Simulation summary

| compound | system | method | remark | isotropic ¹⁴N hfcc [MHz] | dipolar hyperfine coupling T of ¹⁴N (A∥ = A_iso + 2T) [MHz] |
|---|---|---|---|---|---|
| w-aluminum nitride | O substituting for N paired with Mg substituting for Al (O_N–Mg_Al), charge +1, spin 1/2, about Cs symmetry, nucleus: N with 4 Al at 1.89 to 1.90 Å, 2.92 Å from the atom with the most spin, mean of 2 alike | r²SCAN on HSE06 geometries | in a test radical the isotropic part was over 25% off the all-electron value | 3.44 | 3.40 |